{"compound": "gaseous TaO2Br", "system": "name: bromodioxotantalum", "method": "binary-encounter-Bethe (BEB) theory on Hartree-Fock orbitals with an ωB97M-V threshold", "remark": "not checked against measurements", "total electron-impact ionization cross section at 12 eV [Å²]": 0.101}
{"compound": "gaseous IrOF3", "system": "name: trifluorooxoiridium", "method": "binary-encounter-Bethe (BEB) theory on G0W0 levels//ωB97X-D3(BJ)", "remark": "not checked against measurements", "total electron-impact ionization cross section at 12 eV [Å²]": 0.0117, "total electron-impact ionization cross section at 15 eV [Å²]": 0.336, "total electron-impact ionization cross section at 20 eV [Å²]": 1.86, "total electron-impact ionization cross section at 30 eV [Å²]": 4.90, "total electron-impact ionization cross section at 50 eV [Å²]": 8.04, "total electron-impact ionization cross section at 70 eV [Å²]": 9.29}
{"compound": "gaseous Sn(GeH3)Cl3", "system": "name: trichloro(germyl)tin", "method": "binary-encounter-Bethe (BEB) theory on G0W0 levels//ωB97X-D3(BJ)", "remark": "not checked against measurements", "total electron-impact ionization cross section at 12 eV [Å²]": 0.237, "total electron-impact ionization cross section at 15 eV [Å²]": 2.87, "total electron-impact ionization cross section at 20 eV [Å²]": 7.72, "total electron-impact ionization cross section at 30 eV [Å²]": 13.9, "total electron-impact ionization cross section at 50 eV [Å²]": 18.1, "total electron-impact ionization cross section at 70 eV [Å²]": 18.5}
{"compound": "gaseous ZnCl(OMe)", "system": "name: chloro(methoxo)zinc", "method": "binary-encounter-Bethe (BEB) theory on G0W0 levels//ωB97X-D3(BJ)", "remark": "not checked against measurements", "total electron-impact ionization cross section at 12 eV [Å²]": 0.224, "total electron-impact ionization cross section at 15 eV [Å²]": 1.35, "total electron-impact ionization cross section at 20 eV [Å²]": 3.59, "total electron-impact ionization cross section at 30 eV [Å²]": 6.92, "total electron-impact ionization cross section at 50 eV [Å²]": 9.92, "total electron-impact ionization cross section at 70 eV [Å²]": 10.8}
{"compound": "gaseous ZnHBr", "system": "name: bromohydridozinc", "method": "binary-encounter-Bethe (BEB) theory on G0W0 levels//ωB97X-D3(BJ)", "remark": "not checked against measurements", "total electron-impact ionization cross section at 12 eV [Å²]": 0.373, "total electron-impact ionization cross section at 15 eV [Å²]": 1.65, "total electron-impact ionization cross section at 20 eV [Å²]": 3.46, "total electron-impact ionization cross section at 30 eV [Å²]": 5.78, "total electron-impact ionization cross section at 50 eV [Å²]": 7.45, "total electron-impact ionization cross section at 70 eV [Å²]": 7.70}
{"compound": "gaseous CoClBr", "system": "name: bromochlorocobalt", "method": "binary-encounter-Bethe (BEB) theory on Hartree-Fock orbitals with an ωB97M-V threshold", "remark": "not checked against measurements", "total electron-impact ionization cross section at 12 eV [Å²]": 0.116}
{"compound": "gaseous LaCl2Br", "system": "name: bromodichlorolanthanum", "method": "binary-encounter-Bethe (BEB) theory on G0W0 levels//ωB97X-D3(BJ)", "remark": "not checked against measurements", "total electron-impact ionization cross section at 12 eV [Å²]": 0.620, "total electron-impact ionization cross section at 15 eV [Å²]": 3.75, "total electron-impact ionization cross section at 20 eV [Å²]": 7.95, "total electron-impact ionization cross section at 30 eV [Å²]": 12.9, "total electron-impact ionization cross section at 50 eV [Å²]": 16.4, "total electron-impact ionization cross section at 70 eV [Å²]": 16.8}
{"compound": "gaseous SbCl5", "system": "name: antimony pentachloride", "method": "binary-encounter-Bethe (BEB) theory on G0W0 levels//ωB97X-D3(BJ)", "remark": "not checked against measurements", "total electron-impact ionization cross section at 12 eV [Å²]": 0.0641, "total electron-impact ionization cross section at 15 eV [Å²]": 2.48, "total electron-impact ionization cross section at 20 eV [Å²]": 7.63, "total electron-impact ionization cross section at 30 eV [Å²]": 14.4, "total electron-impact ionization cross section at 50 eV [Å²]": 19.7, "total electron-impact ionization cross section at 70 eV [Å²]": 20.4}
{"compound": "gaseous RuOCl2", "system": "name: dichlorooxoruthenium", "method": "binary-encounter-Bethe (BEB) theory on G0W0 levels//ωB97X-D3(BJ)", "remark": "not checked against measurements; a ground state's spin is unsure", "total electron-impact ionization cross section at 12 eV [Å²]": 0.354, "total electron-impact ionization cross section at 15 eV [Å²]": 1.91, "total electron-impact ionization cross section at 20 eV [Å²]": 4.93, "total electron-impact ionization cross section at 30 eV [Å²]": 9.03, "total electron-impact ionization cross section at 50 eV [Å²]": 12.4, "total electron-impact ionization cross section at 70 eV [Å²]": 13.2}
{"compound": "gaseous Al(iPr)Cl2", "system": "name: dichloro(isopropyl)aluminium", "method": "binary-encounter-Bethe (BEB) theory on G0W0 levels//ωB97X-D3(BJ)", "remark": "not checked against measurements", "total electron-impact ionization cross section at 12 eV [Å²]": 0.240, "total electron-impact ionization cross section at 15 eV [Å²]": 2.31, "total electron-impact ionization cross section at 20 eV [Å²]": 6.85, "total electron-impact ionization cross section at 30 eV [Å²]": 13.0, "total electron-impact ionization cross section at 50 eV [Å²]": 17.7, "total electron-impact ionization cross section at 70 eV [Å²]": 18.4}
{"compound": "gaseous CrOCl2", "system": "name: dichlorooxochromium", "method": "binary-encounter-Bethe (BEB) theory on Hartree-Fock orbitals with an ωB97M-V threshold", "remark": "not checked against measurements; its ionization threshold is unsure", "total electron-impact ionization cross section at 12 eV [Å²]": 0.0515, "total electron-impact ionization cross section at 15 eV [Å²]": 0.978}
{"compound": "gaseous WO2(NH2)2", "system": "name: diamidodioxotungsten", "method": "binary-encounter-Bethe (BEB) theory on G0W0 levels//ωB97X-D3(BJ)", "remark": "not checked against measurements", "total electron-impact ionization cross section at 12 eV [Å²]": 0.340, "total electron-impact ionization cross section at 15 eV [Å²]": 1.65, "total electron-impact ionization cross section at 20 eV [Å²]": 4.44, "total electron-impact ionization cross section at 30 eV [Å²]": 8.45, "total electron-impact ionization cross section at 50 eV [Å²]": 12.1, "total electron-impact ionization cross section at 70 eV [Å²]": 13.2}
{"compound": "gaseous ZrF4(SMe2)", "system": "name: (dimethyl sulfide)tetrafluorozirconium", "method": "binary-encounter-Bethe (BEB) theory on G0W0 levels//ωB97X-D3(BJ)", "remark": "not checked against measurements", "total electron-impact ionization cross section at 12 eV [Å²]": 0.204, "total electron-impact ionization cross section at 15 eV [Å²]": 0.950, "total electron-impact ionization cross section at 20 eV [Å²]": 4.42, "total electron-impact ionization cross section at 30 eV [Å²]": 10.1, "total electron-impact ionization cross section at 50 eV [Å²]": 15.5, "total electron-impact ionization cross section at 70 eV [Å²]": 17.3}
{"compound": "gaseous SiCl2", "system": "name: silicon dichloride", "method": "binary-encounter-Bethe (BEB) theory on G0W0 levels//ωB97X-D3(BJ)", "remark": "not checked against measurements", "total electron-impact ionization cross section at 12 eV [Å²]": 0.336, "total electron-impact ionization cross section at 15 eV [Å²]": 1.73, "total electron-impact ionization cross section at 20 eV [Å²]": 4.36, "total electron-impact ionization cross section at 30 eV [Å²]": 7.67, "total electron-impact ionization cross section at 50 eV [Å²]": 9.98, "total electron-impact ionization cross section at 70 eV [Å²]": 10.2}
{"compound": "gaseous SbH2F", "system": "name: fluorodihydridoantimony", "method": "binary-encounter-Bethe (BEB) theory on G0W0 levels//ωB97X-D3(BJ)", "remark": "not checked against measurements", "total electron-impact ionization cross section at 12 eV [Å²]": 0.251, "total electron-impact ionization cross section at 15 eV [Å²]": 0.926, "total electron-impact ionization cross section at 20 eV [Å²]": 2.34, "total electron-impact ionization cross section at 30 eV [Å²]": 4.33, "total electron-impact ionization cross section at 50 eV [Å²]": 5.84, "total electron-impact ionization cross section at 70 eV [Å²]": 6.15}
{"compound": "gaseous GeOCl2", "system": "name: dichlorooxogermanium", "method": "binary-encounter-Bethe (BEB) theory on G0W0 levels//ωB97X-D3(BJ)", "remark": "not checked against measurements", "total electron-impact ionization cross section at 12 eV [Å²]": 0.0914, "total electron-impact ionization cross section at 15 eV [Å²]": 1.10, "total electron-impact ionization cross section at 20 eV [Å²]": 3.71, "total electron-impact ionization cross section at 30 eV [Å²]": 7.28, "total electron-impact ionization cross section at 50 eV [Å²]": 10.3, "total electron-impact ionization cross section at 70 eV [Å²]": 10.9}